Computed values

When YScCTe (space group P-6m2) is calculated with hybrid DFT (HSE06), the frequency of the lowest Γ-point optical mode (negative values denote imaginary frequencies) is 76.84 cm-1.
We ran hybrid DFT (HSE06) on LiO8 (space group Cm) (pressure: 1.5 GPa) (remark: doubtful: it relaxed to a cell whose proportions differ from the given one's by over 8%; without LO-TO splitting) and found that its highest Γ-point phonon frequency is 1625 cm-1.
We ran DFT-LDA on Mg4ZnCdSe6 (space group P1) (remark: doubtful: it includes the strain energy of another functional's geometry) and found that its energy relative to the composition-weighted average of Mg2CdSe3 and Mg2ZnSe3 in their Cc forms is 2.204 meV atom⁻¹.
We ran DFT (PBEsol) on HfZn3 (space group I4/mmm) and found that its cell volume per atom is 15.5 Å3/atom.
We ran DFT (r2SCAN) on TaCrC (space group P3m1) (remark: without LO-TO splitting) and found that its highest Γ-point phonon frequency is 658 cm-1.
We ran DFT (r2SCAN) on cubic SrF2 (space group Fm-3m) (+4.5% shear strain between [001] and [110]) (remark: without LO-TO splitting) and found that its highest Γ-point phonon frequency is 295 cm-1. In the lab, unstrained SrF2 (fluorite, Fm-3m) shows a highest zone-centre phonon of 383 cm⁻¹ (300 K).
When InTaF6 (space group R-3) is calculated with hybrid DFT (HSE06), the calculated energy gap is 4.99 eV.
When BSi2As (space group I-42d) is calculated with TPSSh, the cell volume per atom is 16.2 Å3/atom.